o-Hf0.5Zr0.5O2(100) on a-SiO2, added Al atom (bonded to 4 O at 1.77 to 1.83 Å; 1.7 Å into the orthorhombic Hf0.5Zr0.5O2 from the interface) at an O vacancy with 2 Al in place of Hf and Zr beside it (charge 0; 1.1 Å into the orthorhombic Hf0.5Zr0.5O2 from the interface) in a stack | PBEsol ΔSCF on HSE06 geometries (remark: atoms' shifts narrowly missed their lab check; one small model of the interface; the alloy is an ordered stand-in) | core-level Al 2p binding energy (from the valence band maximum of orthorhombic Hf0.5Zr0.5O2, calibrated to one measured line): 72.75 eV
TiN(001)/a-Al2O3/TiN(001) MIM structure, Al atom (bonded to 3 O at 1.84 to 1.87 Å; 1.6 Å from the defect's centre; 3.6 Å into the amorphous Al2O3 from the electrode's outer plane) at an O vacancy (2.2 Å into the amorphous Al2O3 from the electrode's outer plane) in a stack | PBEsol ΔSCF on r2SCAN geometries (remark: atoms' shifts narrowly missed their lab check; one small model of the interface; the stack has a lower, rebuilt form; the oxide's binding energies are probably too high) | core-level Al 2p binding energy (from the Fermi level, calibrated to one measured line): 75.27 eV